Computed values

Sc2RuAg3 in P4/mmm; r²SCAN; principal component of the electric field gradient at the scandium site 1.18 ×10²¹ V/m²; (Vxx − Vyy)/Vzz at the Sc site 0.00; abs(CQ) for Sc 6.29 MHz; highest Sc NQR frequency 1.35 MHz; principal component of the electric field gradient at the ruthenium site 4.82 ×10²¹ V/m²; (Vxx − Vyy)/Vzz at the Ru site 0.00
Ge2V in I4/mmm, #139; r²SCAN; n(V 3d) per atom summed over filled states 4.1; mean energy of the filled vanadium 3d states measured from the Fermi level -1.41 eV; n(Ge 4s) per atom summed over filled states 1.4; mean energy of the filled germanium 4s states measured from the Fermi level -8.29 eV; n(Ge 4p) per atom summed over filled states 2.7; mean energy of the filled germanium 4p states measured from the Fermi level -3.89 eV
AsN2Ti4 in Cmcm, #63; r²SCAN; mean atoms-in-molecules (AIM) basin volume for Ti 9.9 Å^3; mean atoms-in-molecules (AIM) basin volume for As 22.5 Å^3; mean atoms-in-molecules (AIM) basin volume for N 12.0 Å^3
LaCeSiCl2 in P3m1; r2SCAN+rVV10; V/N 28.9 Å3/atom
CeCl2GeY in P3m1, #156; HSE06; calculated smallest direct band-gap energy Eg,dir 0.57 eV
F10MoRb4 in Cm, #8; r²SCAN; calculated smallest direct band-gap energy Eg,dir 1.25 eV
AuLaSi3 in I4mm, #107; r²SCAN; n(La 5d) per atom summed over filled states 2.2; mean energy of the filled lanthanum 5d states measured from the Fermi level -3.75 eV; n(La 4f) per atom summed over filled states 0.2; mean energy of the filled lanthanum 4f states measured from the Fermi level -2.06 eV; n(Au 5d) per atom summed over filled states 9.4; mean energy of the filled gold 5d states measured from the Fermi level -6.47 eV
AuBa2Ga3Ge4 in P-4m2, #115; r²SCAN; N_5d(EF) of Ba in states/(eV·Ba atom) 0.20; N_5d(EF) of Au in states/(eV·Au atom) 0.087; N_4s(EF) of Ga in states/(eV·Ga atom) 0.090; N_4p(EF) of Ga in states/(eV·Ga atom) 0.20; N_4s(EF) of Ge in states/(eV·Ge atom) 0.059; N_4p(EF) of Ge in states/(eV·Ge atom) 0.36
Fe5Hf4Ta in P4/mmm, #123; r²SCAN; formation enthalpy -0.12 eV/atom
AuIr3La2Si4 in P-4m2, #115; r²SCAN; principal component of the electric field gradient at the lanthanum site 6.68 ×10²¹ V/m²; (Vxx − Vyy)/Vzz at the La site 0.49; abs(CQ) for La 33.3 MHz; highest La NQR frequency 6.95 MHz
Ag5BiCa6 in Immm, #71; r²SCAN; modulus of rigidity (G) 20.9 GPa; modulus of elasticity 53.4 GPa; Poisson ratio (ν) 0.28; volumetric mass density 5.27 g/cm³; bulk modulus (K) 40.5 GPa; universal elastic anisotropy (AU) 0.08
C13H11NNiO6 in P-1, #2; HSE06; calculated energy gap 4.12 eV
RbCaBrCl2 in P4mm; r2SCAN with spin–orbit coupling; r2SCAN-calculated gap including spin-orbit effects 5.34 eV
Fe4MoTa in F-43m, #216; r²SCAN; ε2 at 3 eV excluding the intraband (Drude) term 17; ε2 at 5 eV excluding the intraband (Drude) term 13
LiIn2NpBr6 in P21/c; r2SCAN+U; V/N 32.5 Å3/atom
F12Mn4Na3 in Im-3, #204; r2SCAN+U; plasma frequency 1.76 eV; root-mean-square Fermi velocity 2.97 ×10⁵ m/s; ρλ 48.0 ×10⁻¹⁶ Ω m²; spin polarisation of the current 100 %